Calculated properties

Crystal	Space group	Case	Functional	Remark	Result
SiBr2I on a tetragonal MoSi2(110) surface terminated by both Mo and Si atoms	-	-	rev-vdW-DF2	-	shortest Br–Mo bond length between adsorbate and surface 2.72 Å; shortest Si–Mo bond length between adsorbate and surface 2.47 Å; minimum Si(ads)-Si(surf) bond distance 2.79 Å; shortest I–Mo bond length between adsorbate and surface 2.88 Å; longest bromine-silicon bond length in the adsorbate 2.58 Å; Si-I bond length of the adsorbed species 2.83 Å
ordered Hf0.5Zr0.5O2	Pc, #7	H_{i}–Al_{Hf}, polar orthorhombic phase, Hf and Zr in alternate (001) planes, charge -1, spin 1/2, about C1 symmetry, nucleus: Zr with 7 O at 2.07 to 2.25 Å, 3.54 Å from the atom with the most spin	HSE06	hardly checked against measurements for such a metal; this charge is never the stable one; the orbital term is left out, and may be large; the isotropic part lacks core polarization	b(⁹¹Zr) (axial hf coupling, A∥ = a + 2b) 1.23 MHz
corundum (Al2O3)	-	O_{i}–La_{Al}, charge -1, spin 1/2, about C1 symmetry, nucleus: O with 4 Al at 1.82 to 2.02 Å, 3.9 Å from the atom with the most spin	PBEsol on HSE06 geometries	this charge is never the stable one	a_iso(¹⁷O) -16.8 MHz; ¹⁷O dipolar hyperfine coupling T (A∥ = a_iso + 2T) -5.10 MHz; e²qQ/h for ¹⁷O 1.95 MHz; net unpaired spin inside the atomic Voronoi polyhedron 0.029 electrons
monoclinic HfO2	P21/c	Zr on Hf's site next to interstitial N, charge 0, spin 1/2, about C1 symmetry, nucleus: O with 3 Hf at 2.04 to 2.15 Å, 2.51 Å from the atom with the most spin	r2SCAN on HSE06 geometries	this charge is never the stable one; in a test radical the isotropic part was over 25% off the all-electron value	a_iso(¹⁷O) -17.1 MHz; ¹⁷O dipolar hyperfine coupling T (A∥ = a_iso + 2T) -9.64 MHz
wurtzite GaN	P63mc	K on Ga's site, charge +1, spin 3/2, about Cs symmetry, nucleus: K with 5 N at 2.36 to 3.20 Å, part of the defect, 2.36 Å from the atom with the most spin	HSE06	a state with opposed spins is lower; the ground state is unsure	e²qQ/h of ³⁹K -3.71 MHz; η_EFG 0.12; net unpaired spin inside the atomic Voronoi polyhedron 0.114 electrons; integrated s spin density inside the atomic PAW sphere 0.007 electrons; p contribution to the site's PAW-sphere spin magnetisation 0.046 electrons; N_d↑ − N_d↓ in the atom's PAW sphere 0.028 electrons
gaseous NiF(iPr-amd)	-	name: (N,N'-diisopropylacetamidinato)fluoronickel	binary-encounter-Bethe (BEB) theory on Hartree-Fock orbitals with an ωB97M-V threshold	not checked against measurements	total EI cross section (50 eV) 23.5 Å²; total EI cross section (70 eV) 25.8 Å²; total EI cross section (100 eV) 26.0 Å²; total EI cross section (200 eV) 21.8 Å²; total EI cross section (500 eV) 13.4 Å²; total EI cross section (1000 eV) 8.33 Å²
substitutional Cl at the O site in a-InGaZnO with In:Ga:Zn = 3:2:1	-	threefold O site in the pristine host, with Zn at 2.01 Å and In at 2.04 and 2.10 Å	HISS	a learned potential made the glass; not checked against measurements; one site in one model	Fermi level, counted upwards from the conduction band minimum, at which the ion takes two electrons and parts into a neutral O vacancy and a distant ion (charge +1) 0.24 eV
V atom occupying an Ta site in amorphous Ni50Ta50	-	arithmetic mean over sites	RPBE on r2SCAN geometries	not checked against measurements; a learned potential made the glass; only 2 sites gave a value; sites were chosen for an easy hop of the host's atom	E_bind to an adjacent Ta vacancy (> 0 for attraction) -0.35 eV; barrier to jump into a neighbouring Ta vacancy 0.28 eV